DFT results

## Si₂Ge≡Si• defect at the SiO₂/Si₀.₇₅Ge₀.₂₅(110) interface, Si₀.₇₅Ge₀.₂₅ pseudomorphic to Si, 0.8 Å into the Si0.75Ge0.25 from interface 2, total charge +1, reaction: Si-H + H in a bond of the channel → bare Si + H2
DFT-HSE06 results
remark: one path at one site in one model; an end point may not be fully relaxed; more than one step, with one saddle converged; this method missed its lab check
relative TS energy (reference: neutral dangling bond alone + H₂ gas + hole at E_v of Si₀.₇₅Ge₀.₂₅): 0.75 eV